| Formula | Space group | Case | Functional | Remark | net magnetic moment of the simulation cell (spin only) [Bohr magnetons] | Largest atomic spin magnetic moment [Bohr magnetons] |
|---|---|---|---|---|---|---|
| Pd3U3Sb4 | I-43d, No. 220 | As_Sb center, 1 in 16 | mTASK | doubtful: the moment doesn't fit the electron count, so bands are partly filled on this k-mesh | 24.5 | 2.243 |
| CsAlTe3 | P21/c | neutral Te-on-Al antisite, 40-atom cell | DFT (r2SCAN) | - | 1.005 | 0.185 |